Simulation summary

We ran TASK on r2SCAN+rVV10 geometries on a short-circuited TaC(111)/Al<sub>0.75</sub>Y<sub>0.25</sub>N(0001)/TaC(111) capacitor with a wurtzite film and C-terminated electrodes (8 cation layers thick, ordered alloy with minority cations in zigzag chains, rock-salt TaC strained to match the film, abrupt interfaces, single domain) (remark: the same calculation in r2SCAN+rVV10 missed its lab check; the electrode is strained by up to 6.2%; includes any change in the interface's bonding) and found that its change in the electron barrier on polarization switching (pointing away from the electrode minus toward it) is -1.06 eV. When an MFM capacitor at V = 0 (film: Pca21 HfO<sub>2</sub> (111), both electrodes: Ru (0001)) (6 cation planes thick, hcp Ru strained to fit the film, abrupt single-domain model, polarization counted from cubic fluorite, with 1/2 H added for each outermost cation at its top interface, polarized away from the top interface) is calculated with r2SCAN+rVV10 (remark: not checked against measurements), the out-of-plane zero-field polarization of the structure in the film's middle (counted from cubic fluorite) is 33.0 μC/cm², the electric displacement field in the film's middle is 33.3 μC/cm², the out-of-plane strain in the film's middle (relative to the bulk at the same in-plane lattice) is 0.1 % and the mean out-of-plane polar cation-anion offset in the bulk is 0.17 Å. We ran LAK on r2SCAN geometries on SnO<sub>2</sub> (space group P42/mnm) with 1.04% of the O atoms replaced by Br (5.7×10²⁰ cm⁻³) (periodic doping, neutral dopants in a C<sub>2v</sub> configuration, cell held at the pristine r2SCAN size and shape, no spin-orbit interaction) (remark: the same calculation in HSE06 missed its lab check; another form is close in energy, and other methods may prefer it) and found that its rise of the absorption edge (undoped host with as many electrons in rigid bands) is 0.990 eV, its optical effective mass (undoped host with as many electrons in rigid bands) is 0.350 m_e and its unscreened plasma energy (undoped host with as many electrons in rigid bands) is 1.50 eV. We ran r2SCAN ΔSCF on an O monovacancy paired with La-site Hf in A-La<sub>2</sub>O<sub>3</sub> (charge +1, on the O site with 6 La at 2.73 Å, atom: Hf with 5 O at 2.04 to 2.20 Å, part of the defect) (remark: such values missed their lab check, which had only other elements; the frozen core may make Hf's shifts 10 to 20% too large; less sure, as charge may have moved towards the hole) and found that its core-level Hf 4f binding-energy shift (relative to Hf on La's site at charge +1) is -0.53 eV and its final-state (screening) part of the Hf 4f shift (relative to Hf on La's site at charge +1) is -0.53 eV. When gaseous ZnEt(OiPr) (name: ethyl(isopropoxo)zinc) is calculated with binary-encounter-Bethe (BEB) theory on Hartree-Fock orbitals with an ωB97M-V threshold (remark: not checked against measurements), the total electron-impact ionization cross section at 10 eV is 0.0913 Å². When an isolated 1.19 nm thick (111) slab of cubic Ag (Fm-3m, no. 225) (slab of 5 atomic layers, ordered H adlayer (6.9 atoms/nm²) on the top surface, 300 K, transport along [10-1]) is calculated with r2SCAN meta-GGA (remark: not checked against measurements; the adsorbed layer is unstable against desorbing as molecules), the ballistic conductance per width (Fermi level shifted by -0.2 eV) is 9.16 G₀/nm, the ballistic conductance per width (Fermi level shifted by -0.1 eV) is 8.64 G₀/nm, the ballistic conductance per width (Fermi level shifted by +0.1 eV) is 8.61 G₀/nm and the ballistic conductance per width (Fermi level shifted by +0.2 eV) is 8.79 G₀/nm. We ran r2SCAN meta-GGA on an O atom (bonded to 1 Ga and 3 Zn; 3.95 Å from the defect) at interstitial H (charge +1; as a hydroxyl; nearest metals Zn at 2.2 Å, Ga at 2.5 Å, Zn at 2.5 Å, Zn at 2.9 Å and Ga at 3.0 Å) in Ga-Zn-O in the amorphous phase (Ga:Zn at. ratio 1:2) (remark: not checked against measurements; a learned potential made the glass; without the cell's charged background, about 0.2 eV higher per unit of positive charge; with the core hole its sign may differ) and found that its initial-state O 1s binding-energy shift (relative to its element's mean in the defect-free film) is 0.71 eV and its initial-state O 1s binding-energy shift (relative to the same atom without the defect) is 0.03 eV. When Zn_i at the Ga core of the perfect 60° dislocation in cubic gallium arsenide GaAs (F-43m, no. 216) (Burgers vector 1/2⟨110⟩, line along ⟨110⟩, glide plane (111), core structure: glide set, with a 5/7 ring and a single period, one defect per 16.0 Å of line) is calculated with r2SCAN meta-GGA (remark: this method missed its lab check in Si; the core shifts or is rebuilt, so it depends on the defects' spacing), the binding energy to the dislocation (positive if they attract, Fermi level at mid-gap, charge 0 at the core and +2 in the bulk) is 1.44 eV and the binding energy to the dislocation (positive if they attract, charge 0) is 1.58 eV. When a near-interface V_Ge at SiO<sub>2</sub>/relaxed Si<sub>0.25</sub>Ge<sub>0.75</sub>(001) (9.0 Å from interface 2 into the Si<sub>0.25</sub>Ge<sub>0.75</sub>, site bonded to 3 Ge plus 1 Si, E<sub>F</sub> at Si<sub>0.25</sub>Ge<sub>0.75</sub> valence-band top, chemical potential from Ge) is calculated with HSE06 hybrid DFT (remark: one site in one model; not converged with the cell's size; not checked against measurements), the formation energy (charge +1) is 3.75 eV, the formation energy (charge -2) is 4.11 eV and the formation energy (charge -3) is 4.98 eV. We ran TASK on O_i near the a-La<sub>2</sub>O<sub>3</sub>/a-SiO<sub>2</sub> interface (5.3 Å from interface 1 in a-La<sub>2</sub>O<sub>3</sub>, coordinated by 3 La and 1 O in the +2 charge state and by 4 La in the -2 charge state) (remark: one site in one model; includes a wider rearrangement of the stack; the defect moves or rebonds away from this site; the same calculation in HSE06 missed its lab check) and found that its effective correlation energy U (charge -1) is -0.77 eV. We ran HSE06 on r2SCAN geometries on an O atom (bonded to 3 In and 1 Zn; 3.87 Å from the defect) at interstitial H (charge -1; as H on metal; nearest metals In at 1.8 Å, Zn at 1.9 Å, In at 2.8 Å, Zn at 2.9 Å and In at 2.9 Å) in In-Zn-O in the amorphous phase (In:Zn at. ratio 5:1) (remark: such values missed their lab check; a learned potential made the glass; usually not the lowest form at this charge) and found that its quadrupole coupling C_Q of ¹⁷O is 1.70 MHz. When the acidic hydrolysis of Si(SiH<sub>3</sub>)<sub>3</sub>–Br (a cluster model for Si after halogen-based etching) at its Si–Br bond by H<sub>3</sub>O⁺ in water (with 2 extra explicit water molecules and 1 M etchant, via an associative route) is calculated with r2SCAN-D4/SMD//B3LYP-D4 (remark: this method missed its lab check; the change with temperature is unreliable; rough, as its top isn't a saddle; probably too high, as the hydronium must stay beside the bond), the log10 of the Eyring rate per bond in s⁻¹ (80 °C, 1 mol/L of etchant) is -1.2 and the log10 of the Eyring rate per bond in s⁻¹ (160 °C, 1 mol/L of etchant) is -0.1.